Simulation summary

## thermal ALD of Ru on Ru(0001) from Ru(chd)(CO)3, then H2, doses: 10 Pa for 2 s then 100 Pa for 10 s, with 5 s purges, chd: 1,3-cyclohexadiene
a mean-field microkinetic model on RPBE//rev-vdW-DF2 (worse than guessing on published processes) results
remark: this model missed its lab check; the model has no sink for the precursor's carbon, so any that stays limits growth; unlimited, CVD-like growth from an endless supply of gas, with solid C favoured
net areal density of Ru atoms added per cycle at 200 °C: 150 atoms/nm²
net areal density of Ru atoms added per cycle at 300 °C: 2800 atoms/nm²
net areal density of Ru atoms added per cycle at 400 °C: 5100 atoms/nm²